rev-vdW-DF2 run on surface reaction CH3OH_ads → CH3O_ads + H_ads on Ru(0001) with 11.8 × 10¹⁴ cm⁻² of preadsorbed F, lateral cell area: 1.02 nm² (remark: not checked against measurements) finished: reaction energy (each species adsorbed separately) = 0.85 eV
r2SCAN+rVV10//rev-vdW-DF2 run on loss of one O atom from adsorbed HCOO to the Ir(100) surface, leaving HCO* and O* (remark: not checked against measurements) finished: reaction energy (each species adsorbed separately) = 0.02 eV
r2SCAN+rVV10//rev-vdW-DF2 run on CHCHCHCHC(ads) → CCHCHCHC(ads) + H(ads) on RuAl(110) with mixed Al/Ru termination (remark: not checked against measurements; the slab's lower magnetic state isn't used) finished: reaction energy (each species adsorbed separately) = -0.72 eV
RPBE//rev-vdW-DF2 run on RhCl(CO)* → RhCl* + CO* over RhAl(110) terminated by Al and Rh, Cl precoverage 4.0 nm⁻², lateral cell area: 1.01 nm² (remark: this method puts whole depositions too far uphill; the layer rearranges into a higher form than its reference, and a lower one may exist) finished: reaction energy (each species adsorbed separately) = 0.47 eV
rev-vdW-DF2 run on SiCl4* → SiCl3* + Cl* on the Ni-terminated (100) surface of δ-Ni2Si (b < a < c setting) with 3.8 SiCl/nm² preadsorbed, lateral cell area: 1.05 nm² (remark: not checked against measurements) finished: reaction energy (each species adsorbed separately) = -1.01 eV
rev-vdW-DF2 run on reaction Ti(CH3CH(CH3)O)2* → Ti(CH3CH(CH3)O)* + CH3CH(CH3)O* on Si/Ti-terminated Ti5Si3(0001) (remark: this method puts whole depositions too far uphill; the program warned about an electronic state) finished: reaction energy (each species adsorbed separately) = -0.52 eV
optB88-vdW//rev-vdW-DF2 run on reaction ZrHCpCl2* + H* → ZrCpCl2* + H2* on Al-terminated D023-ZrAl3(110) (remark: this method puts whole depositions too far uphill) finished: reaction energy (each species adsorbed separately) = 0.70 eV
RPBE//rev-vdW-DF2 run on the reaction CHOH* → HCO* + H* on Hf/N-terminated HfN(100) (remark: not checked against measurements) finished: reaction energy (each species adsorbed separately) = -1.46 eV
r2SCAN+rVV10 run on amorphous WO3 network, reaction W-O + HCl → W-Cl + H-O of one molecule with one W-O bond, one typical bond, r = 1.93 Å, θ(W–O–W) = 109°, nearest neighbors of attacked W: 6 O, of leaving O: 2 W (remark: this method missed its lab check on reaction energies; a learned potential made the glass; its cells are open ones, with large voids; the search is unsure in glasses with a metal; the attacked bond doesn't fully break) finished: reaction energy (from the free gas and the empty glass, negative if favourable) = 0.00 eV
r2SCAN+rVV10 run on amorphous Al3O3N network, reaction Al-O + HCl → Al-Cl + H-O of one molecule with one Al-O bond, one site selected as typical, initial bond length 1.72 Å, attacked Al linked to 3 O and 1 N, leaving-group O to 3 Al at 109° and 144° to the bond being broken (remark: this method missed its lab check on reaction energies; a learned potential made the glass; other bonds change too; the search is unsure in glasses with a metal; the molecule falls apart with no barrier; the attacked bond doesn't fully break) finished: reaction energy (from the free gas and the empty glass, negative if favourable) = 2.70 eV
HSE06-D3(BJ)//r2SCAN+rVV10 run on OH-terminated α-cristobalite SiO2(101), 4.9 single SiOH/nm², reaction O-SiHCl2* + OH → O-SiHCl(OH)* + Cl (ligand's substitution by a radical; following O-H* + SiHCl3 → O-SiHCl2* + HCl; the grafted Si is bonded to one O of the surface), lateral cell area of 1.63 nm² (remark: not checked against measurements) finished: reaction energy (from the separated reactants to the separated products) = -1.06 eV, reaction energy (from the separated reactants to the adsorbed products, before desorption) = -1.03 eV, desorption energy of the gaseous product = -0.02 eV
rev-vdW-DF2 run on chlorine transfer from adsorbed SiCl3N(CH3)2 to the Si-terminated HfSi(210) surface (b < c < a setting) to form adsorbed SiCl2N(CH3)2 (remark: not checked against measurements) finished: reaction energy (each species adsorbed separately) = -1.99 eV
r2SCAN+rVV10 run on amorphous InGaZnO4 network, reaction Ga-O + HBr → Ga-Br + H-O of one molecule with one Ga-O bond, one scissile bond (2 Å, chosen for a low TS), attacked Ga center bound to 5 O, leaving-group O to 2 Ga and 2 In at 93°, 100° and 121° to the scissile bond (remark: this method missed its lab check on reaction energies; a learned potential made the glass; other bonds change too; the search is unsure in glasses with a metal; the molecule falls apart with no barrier; the attacked bond doesn't fully break; includes a lasting rearrangement of the glass) finished: reaction energy (from the free gas and the empty glass, negative if favourable) = -0.67 eV
r2SCAN+rVV10 run on amorphous SnO2 network, reaction Sn-O + HCl → Sn-Cl + H-O of one molecule with one Sn-O bond, one site chosen for a low-lying TS, d(Sn–O) = 1.92 Å, ∠Sn–O–Sn = 140°, 6 O on the attacked Sn, 2 Sn on the leaving O (remark: this method missed its lab check on reaction energies; a learned potential made the glass; other bonds change too; the search is unsure in glasses with a metal; the molecule falls apart with no barrier; the attacked bond doesn't fully break) finished: reaction energy (from the free gas and the empty glass, negative if favourable) = -0.34 eV
r2SCAN+rVV10//rev-vdW-DF2 run on AlCl2I* → AlClI* + Cl*, Al/Cu-terminated θ-CuAl2(101) (remark: this method puts whole depositions too far uphill) finished: reaction energy (each species adsorbed separately) = -0.04 eV
rev-vdW-DF2 run on the reaction CHCCHCHCHCC* → CCCHCHCHCC* + H* on Rh(100) (remark: not checked against measurements) finished: reaction energy (each species adsorbed separately) = 0.28 eV
rev-vdW-DF2//r2SCAN+rVV10 run on bare β-Si3N4(0001), reaction AlMe3 → AlMe2* + Me* (dissociative adsorption), lateral cell size 1.50 nm² (remark: not checked against measurements; other bonds change too) finished: reaction energy (from the separated reactants to the product) = -5.79 eV
optB88-vdW//rev-vdW-DF2 run on cyclo[C(CH2CH3)(SiCl2)CHCHCHCH]* → cyclo[C(CH2CH3)(SiCl)CHCHCHCH]* + Cl* on the Ni/Si-terminated NiSi(010) surface (axes b < a < c) (remark: not checked against measurements) finished: reaction energy (each species adsorbed separately) = -0.12 eV
optB88-vdW//rev-vdW-DF2 run on hydrogen transfer from adsorbed PH3 to the Si-terminated (10-11) surface of hexagonal MoSi2 to form adsorbed PH2 (remark: not checked against measurements; the surface itself rearranges) finished: reaction energy (each species adsorbed separately) = -0.92 eV
RPBE//rev-vdW-DF2 run on the reaction cyclo[C(CH2)CCHCHCH]* → cyclo[CCCHCHCH]* + CH2* on Si-terminated ZrSi2(021) (axes c < a < b) (remark: not checked against measurements) finished: reaction energy (each species adsorbed separately) = 0.10 eV
r2SCAN+rVV10//rev-vdW-DF2 run on the reaction Ni(CH3N(CH2)CH2CH(CH3)O)(dmap)* → Ni(dmap)* + CH3N(CH2)CH2CH(CH3)O* on Ni(111), dmap: 1-dimethylamino-2-propoxide (remark: this method puts whole depositions too far uphill; its magnetic state may differ from rev-vdW-DF2's) finished: reaction energy (each species adsorbed separately) = -0.04 eV
HSE06-D3(BJ)//r2SCAN+rVV10 run on hydroxylated monoclinic ZrO2(-111), with 4.5 bridging OH per nm², reaction O-AlEt2* + H2O → O-AlEt(OH)* + C2H6 (co-reactant's ligand exchange; following O-H* + AlEt3 → O-AlEt2* + C2H6; the grafted Al is bonded to two O of the surface), lateral cell size 1.33 nm² (remark: not checked against measurements; other bonds change too) finished: reaction energy (from the separated reactants to the separated products) = -1.91 eV, reaction energy (from the separated reactants to the adsorbed products, before desorption) = -2.27 eV, desorption energy of the gaseous product = 0.36 eV
r2SCAN+rVV10 run on hydrogenated amorphous silicon carbide (SiC:H) with 42% H (modelled as Si40C44H60), reaction Si-CH3 + CH3OH → Si-OCH3 + CH4 of one molecule with one Si-CH3 bond, at one 1.85 Å bond picked for a low transition state, with the attacked Si bonded to 4 C, and the leaving C to 3 H and 1 Si at angles of 105°, 111° and 116° to the bond (remark: this method missed its lab check on reaction energies; the glass is a bond-switching model) finished: reaction energy (from the free gas and the empty glass, with the by-product removed to the gas, negative if favourable) = -1.30 eV
r2SCAN+rVV10 run on amorphous Zr2Al2O7 network, reaction Zr-O + H2 → Zr-H + H-O of one molecule with one Zr-O bond, lowest value found among bonds of this type (remark: this method missed its lab check on reaction energies; a learned potential made the glass; the search is unsure in glasses with a metal; the attacked bond doesn't fully break) finished: reaction energy (from the free gas and the empty glass, negative if favourable) = 0.53 eV